Simulation summary

Crystal  Symmetry  Case  Method  Remark  Net spin on all the Ba atoms [electrons]  Net spin on all the Hf atoms [electrons]  Net spin on all the O atoms [electrons]
monoclinic hafnia  P21/c, No. 14  vacancy–barium complex (VO–BaHf), q = +1, S = 1/2, 3-fold coordinated O site with a mean Hf–O distance of 2.08 Å, approximate C1 symmetry  HSE  this charge is never the stable one  0.03  -0.03  1.00